Calculated properties

clean Co(0001) surface, surface Co atom (bonded to H and 9 Co; level with the adsorbate-free surface's top heavy atom; one of 3 alike) beside reacted SiH2I2 (split into SiH (on Co), H (on Co) and 2 × I (on Co)), adsorbate coverage of 1.19 per nm² by r2SCAN+rVV10 (remark: other products may be lower) -> Co–H bond length 1.73 Å, shortest Co–Co bond length 2.39 Å, largest bond length d(Co–Co) 2.49 Å